formula & symmetry & case & theory & density of states N(E) averaged over approximately E_F ± 0.4 eV [states/eV per atom] \\
\hline
trigonal Ga7AlN6P2 & P3m1 & Sn substitutional on P (Sn_P) (next to 1 Al and 3 Ga), 1 of 8 replaced & DFT (PBEsol) & 0.090 \\
tetragonal Ca2IrAgC & P4/mmm & Pb substitutional on Ag (Pb_Ag), 1 of 6 replaced & r²SCAN+SOC & 0.352 \\
CsCl-type VRu & - & Pd substitutional on vanadium (Pd_V), 12.5% Pd-doped & DFT (r2SCAN) & 1.194 \\
PtIn5 & Fmmm & Sn substituting for In (site 2 of 3), 1 in 20 & hybrid DFT (HSE06) & 0.229 \\